First-principles data

Compound; System; Theory; Remark; ⁶⁷Zn quadrupole coupling constant (C_Q) [MHz]
amorphous gallium zinc oxide with an atomic Ga:Zn ratio of 1:2; "Zn atom (bonded to 4 O; 3.84 Å from the defect) (the lower in coupling of 2 such) at an O vacancy (charge 0; the missing O was bonded to 4 Zn; nearest metals Zn at 1.5 Å, Zn at 1.6 Å, Zn at 1.9 Å, Zn at 2.2 Å and Zn at 3.1 Å)"; HSE06 on r2SCAN geometries; "such values missed their lab check; a learned potential made the glass"; 24.6
amorphous gallium zinc oxide with an atomic Ga:Zn ratio of 1:5; "Zn atom (bonded to 4 O; 2.53 Å from the defect) at an O vacancy (charge +2; the missing O was bonded to 4 Zn; nearest metals Zn at 2.1 Å, Zn at 2.4 Å, Zn at 2.5 Å, Zn at 2.5 Å and Zn at 3.0 Å)"; HSE06 on r2SCAN geometries; "such values missed their lab check; a learned potential made the glass"; -31.1